1. Mn diffusion in bulk hcp Ru: r²SCAN (remark: this method missed its lab check) activation energy for migration of the Mn–vacancy pair on Ru sites 2.22 eV
2. reaction Ni(dmap)2* → Ni(CH3N(CH3)CH2C(CH3)O)(dmap)* + H* on Al/Ni-terminated NiAl(110) precovered with 4.9 Al(CH3) per nm², 1.64 nm² cell, dmap: 1-dimethylamino-2-propoxide: harmonic transition-state theory on optB88-vdW//rev-vdW-DF2 (remark: the same calculation in rev-vdW-DF2 missed its lab check on clean surfaces' barriers; close to its periodic image, so may depend on the cell's size; the barrier may be too high, as the path starts above the reactants' lowest state) log₁₀(k_−1/s⁻¹), reverse step, per site with θ = 1 for each reacting adsorbate, T = 300 °C 9.6
3. intermediate in the aqueous oxidation of the Si-Si bond of SiF₃-SiH(SiH₃)₂ (a cluster model of silicon) by H₂O₂, 3 further explicit waters, etchant at 1 mol/L, multistep oxidation; at this point: adduct: ωB97M-V/SMD//B3LYP-D4 Wiberg bond order between the central Si and the leaving Si 0.84, intrinsic atomic orbital (IAO) charge on the Si center 1.67 e, IAO charge on the leaving Si -0.10 e, bond order (Wiberg) of the new Si–O linkage 0.52
4. amorphous indium gallium zinc oxide with an atomic ratio of In:Ga:Zn = 2:1:3, In atom (neighbours O at 2.09, 2.10, 2.12, 2.20 and 2.25 Å; nearest metal Zn at 3.11 Å), pristine structure from quench run 6: HSE06 ΔSCF on r2SCAN geometries (remark: not checked against measurements; a learned potential made the glass) In 3d BE shift vs. mean In BE of the defect-free film 0.25 eV